Computed values

Q: What does r2SCAN give for the (10-10) Li12Ag12Cu10Se3I32 surface [P3, No. 143]?
A: The Ead of H using r²SCAN is -0.34 eV, the *CO adsorption energy ΔE from r2SCAN is -0.71 eV and the r²SCAN adsorption energy difference ΔE_H − ΔE_CO is 0.37 eV.

Q: What does r2SCAN give for the (110) Co9Ge4B2 surface [I-42m, No. 121]?
A: The Ead of H using r²SCAN is -0.63 eV, the Ead of S using r²SCAN is -2.27 eV and the r2SCAN adsorption energy of H relative to that of S is 1.64 eV.

Q: What does r2SCAN give for the (001) MnFe6Co surface [P4/mmm, No. 123] (slab: large)?
A: The Ead of H using r²SCAN is -0.65 eV, the Ead of N using r²SCAN is -1.71 eV and the r2SCAN adsorption energy of H relative to that of N is 1.06 eV.

Task: estimate the r2SCAN result for the (001) Zr2SiTeSe surface [P4/nmm, No. 129] (slab: large).
Answer: Ead of H using r²SCAN 0.25 eV, *CO adsorption energy ΔE from r2SCAN -0.76 eV and r²SCAN adsorption energy difference ΔE_H − ΔE_CO 1.01 eV

Q: What does r2SCAN give for the (001) surface of LiHf4Zn2Al17 [Cmmm] (slab: large)?
A: The Ead of H using r²SCAN is -0.25 eV, the Ead of N using r²SCAN is -1.48 eV and the r2SCAN adsorption energy of H relative to that of N is 1.24 eV.

Task: estimate the r2SCAN result for Pd6Ge2Bi [P-62m, No. 189].
Answer: Ead of H using r²SCAN -0.36 eV

Q: What does r2SCAN give for the (100) surface of MoP2 [Cmc21] (slab: large)?
A: The Ead of H using r²SCAN is -0.27 eV, the Ead of S using r²SCAN is -0.66 eV and the r2SCAN adsorption energy of H relative to that of S is 0.39 eV.

Q: What does r2SCAN give for Ni3ZnGaAl [P3m1, No. 156] (slab: large)?
A: The Ead of H using r²SCAN is -0.56 eV, the *CH3 adsorption energy ΔE from r2SCAN is 0.71 eV and the r²SCAN adsorption energy difference ΔE_H − ΔE_CH3 is -1.28 eV.